DFT results

Within HSE06 hybrid DFT, the barium lead sulfide Ba3PbS4 (Pmmm, No. 47) is found to have a calculated minimum direct band gap of 2.85 eV.

ReSeBr3 (C2/m) was studied in r²SCAN+rVV10, where its average volume per atom equals 26 Å³ per atom.

Within r²SCAN+U, the lanthanum manganese niobium oxide La3Mn2NbO9 (P-3m1, No. 164) is found to have a calculated energy band gap of 1.1 eV.

Within r2SCAN meta-GGA, the Co-Pt compound Co8Pt (P-31m, No. 162) is found to have a highest magnetic moment on any atom of 2.00 μB, a volume magnetization μ0M of 1.74 T, a spin polarization ratio at the Fermi energy (absolute value) of 72 % and a FM stabilisation energy against the most favourable competing order of 93 meV per magnetic atom.

Zr5Al3 (I4/mcm) was studied in r2SCAN meta-GGA, where its B0 equals 107 GPa.

Al1 B1 Ba1 O4 (P3c1, No. 158) was studied in QSGW, where its calculated energy band gap equals 8.9 eV.

Within r2SCAN meta-GGA, the lanthanum carbide La4C (P-31m, No. 162) is found to have an average volume per atom of 33 Å³ per atom.

Within r2SCAN meta-GGA, B2 rhodium aluminide is found to have a shear modulus of 117 GPa and an E-modulus of 298 GPa.

the cesium thulium zinc telluride CsTmZnTe3 (Cmcm, No. 63) was studied in r²SCAN+rVV10, where its B0 equals 24 GPa.

Br2 I1 La2 (C2/m, No. 12) was studied in r²SCAN+rVV10, where its calculated energy band gap equals 0.2 eV.

Within PBEsol+DMFT at 600 K, Mn2GeO4 (Pbam) is found to have a relative DMFT spectral weight of the magnetic ions at the poorer gap edge (taken as 0 for no gap or a gap set by a wide band) of 0.0 %.

Within r²SCAN+rVV10, the rubidium platinum antimonide RbPt4Sb2 (C2/m, No. 12) is found to have a volumetric mass density of 11.58 g/cm³, a ΔE vs. competing phases of 11 meV per atom, a cohesion energy of 4.78 eV per atom and a DOS at the Fermi level of 0.58 per eV per atom.

Within r²SCAN+rVV10, Cl12 N1 Sc7 (R-3, No. 148) (remark: the magnetic order is undecided) is found to have a highest magnetic moment on any atom of 0.26 μB, a volume magnetization μ0M of 0.00 T, a spin polarization ratio at the Fermi energy (absolute value) of 56 % and a FM stabilisation energy against the most favourable competing order of 2.5 meV per magnetic atom.

Within r2SCAN meta-GGA, F13 Sb4 Tl1 (I-4, No. 82) is found to have a ΔEf of -2.4 eV per atom.

Within r²SCAN linear response, Monte Carlo, the thallium nickel palladium fluoride Tl2NiPdF6 (P4/mmm, No. 123) (transition: Néel) is found to have an antiferromagnetic ordering temperature T_N from linear-response exchange parameters of 536 K.

LiGaH4 (lithium gallium hydride) (Cmcm, No. 63) was studied in r2SCAN meta-GGA, where its average volume per atom equals 11 Å³ per atom.

Within r²SCAN with spin-orbit coupling in second variation, Fe6CoGa (P4/mmm) is found to have a magnetocrystalline anisotropy constant K (r2SCAN) of 0.26 MJ/m³, a magnetocrystalline anisotropy energy per magnetic atom (r2SCAN) of 0.022 meV and an orbital moment mL of the most magnetic atom calculated with r²SCAN of 0.047 μB.

Br6 Cs2 Ga1 Sb1 (Fm-3m, No. 225) was studied in HSE06 hybrid DFT, where its calculated minimum direct band gap equals 0.26 eV.

Within r2SCAN meta-GGA, the Ni-Be compound Ni5Be3 (P4/mmm, No. 123) is found to have an average volume per atom of 9 Å³ per atom.

Within r2SCAN meta-GGA, the titanium vanadium hydride Ti2V4H13 (Amm2, No. 38) is found to have a ΔE vs. competing phases of 37 meV per atom and a DOS at the Fermi level of 0.29 per eV per atom.

huntite-type NdSc3(BO3)4 was studied in DFT (PBE) (remark: 4f moments left out), where its magnetization M equals 0.0 μ_B/atom.

Within r²SCAN+rVV10, B4 Nb1 S2 Ta3 (P3m1, No. 156) (non-spin-polarized) is found to have a volumetric mass density of 9.33 g/cm³, a cohesion energy of 7.23 eV per atom and a DOS at the Fermi level of 0.11 per eV per atom.

the Ta-W-Ni-Ir compound TaWNi3Ir3 (Pm, No. 6) was studied in r2SCAN meta-GGA, where its magnetization M equals 0.0 μ_B/atom.

AlV2BO8 (C2) was studied in DD-r²SCANH, where its DD-r2SCANH minimum direct gap minus fundamental gap equals 0.21 eV.